DFT results

At the PBE level, the (001) surface of CuP2 (P21/c) (13.9 Å film) shows an electron affinity of 5.13 eV. According to PBEsol, ordered Sc₀.₅Ga₀.₅N(101̄0) (R3̄m) (film 3.6 angstroms in thickness) has an electron affinity of 3.49 eV. According to HSE06@PBE, the (11-20) surface of MgCdZn2S4 (P3m1) (9.8 Å film) has an electron affinity of 3.35 eV. At the PW91 level, the (110) surface of ZrTiO4 (C2/m) (10.9 Å film) shows an electron affinity of 3.88 eV.